First-principles data

Q: What does rev-vdW-DF2 give for Hf2(CN2)N2 (P-3m1)?
A: The volume per atom is 12.3 A^3/atom.

Q: What does phonons alone in r²SCAN, at 300 K give for AlNb4C3 MAX phase?
A: The electron λ_mfp (300 K, r2SCAN) is 5.6 nm.

Q: What does r²SCAN+U give for Hf2CrO6 (#2)?
A: The incompressibility is 232 GPa.

Task: estimate the r²SCAN result for the (10-1) surface of PdIrO4 (P2/m).
Answer: surface energy γ 0.96 J/m²

Task: estimate the r²SCAN result for an AlCu2BSe4(101) slab (#82).
Answer: surface energy γ 0.38 J/m²

Q: What does r²SCAN with the coupling to phonons give for Zr8C3N4 (R-3m)?
A: The electronic specific heat coefficient γ calculated with r2SCAN is 8.30 mJ/(mol K²).

Task: estimate the r²SCAN result for a Fe6TcSi(010) slab (#65).
Answer: surface energy γ 2.40 J/m²

Q: What does MPB, on r²SCAN with the gap of HSE06 give for W2GaNaO8 (#13)?
A: The short-wavelength limit of anomalous group-velocity dispersion in a waveguide is 633 nm.

Task: estimate the r²SCANh, of the electrons alone, at long wavelengths result for NbKS5 (#14).
Answer: birefringence 0.619 and index of refraction (n) 2.324

Task: estimate the r²SCAN result for ordered Ba0.5Sr0.5NbO3 (#123).
Answer: volume per atom 13.5 A^3/atom

Task: estimate the r²SCAN+rVV10 result for AgCu2TaSe4 (P-42m).
Answer: D_calc 6.28 g/cm³, energy relative to the most stable decomposition products 0 meV atom⁻¹ and cohesive energy Ec 4.35 eV/atom

Task: estimate the r²SCAN, from the Fermi surface result for Ca4Zn2N (I41/amd).
Answer: average plasma frequency 2.60 eV

Q: What does HSE06+D3 give for zinc-blende InSb (#216)?
A: The magnetic moment is 0.00 μ_B/atom.

Q: What does r²SCAN+rVV10 give for InPrSr2Te5 (#36)?
A: The volume per atom is 34.8 A^3/atom.

Task: estimate the r²SCAN, from the Fermi surface result for Cu4BaAs2 (#166).
Answer: mean intraband plasma frequency at the r2SCAN level 2.78 eV

Q: What does vdW-DF-cx give for GeSb2Te4 (R3m)?
A: The formation enthalpy is -0.10 eV/atom.
When GeSb2Te4 (phase not stated) is measured, the formation enthalpy is -92 kJ/mol.

Q: What does r²SCAN+rVV10 give for Ga2Si2O7 (#14)?
A: The volume per atom is 10.8 A^3/atom.

Task: estimate the r²SCAN result for β-HfB2O5.
Answer: volume per atom 8.5 A^3/atom

Q: What does evGW0 from r²SCAN give for SnZn2S4 (#82)?
A: The evGW0 direct band gap is 3.17 eV.

Task: estimate the phonons at Γ and the response to a field (r²SCAN) result for In2ZnGeN4 (#121).
Answer: total (electronic + ionic) dielectric constant passed to AMSET 12.4 and effective polar phonon energy 72 meV

Task: estimate the r²SCAN+U result for Ni2MgF6 (#162) (remark: without scattering by spins).
Answer: r2SCAN+U phonon thermal conductivity in the a direction at 300 K from Boltzmann transport theory 11.91 W/m-K, r2SCAN+U phonon thermal conductivity in the b direction at 300 K from the Boltzmann transport equation 11.91 W/m-K, r²SCAN+U Boltzmann transport lattice thermal conductivity κ_lat along [001] at 300 K 9.61 W/m-K, largest eigenvalue of κ_lat (r2SCAN+U, phonon BTE, T = 300 K) 11.91 W/m-K and average κL at 300 K without isotope scattering (r2SCAN+U, phonon BTE) 11.31 W/m-K

Task: estimate the r²SCAN+U result for SrCu2O2 (I41/amd).
Answer: incompressibility 84 GPa

Q: What does HSE06, without spin-orbit coupling give for ZnNa2O2 (#14)?
A: The calculated absorber energy bandgap (Eg) in the photodiode is 3.09 eV.

Q: What does r²SCAN+rVV10 give for BiSb (R3m)?
A: The fully quasi-harmonic mean linear thermal expansivity at T = 300 K computed with r2SCAN is 13.8 ×10⁻⁶ K⁻¹ and the percentage of the positive CTE contribution offset by negative-Grüneisen modes at 300 K (r2SCAN) is 3 %.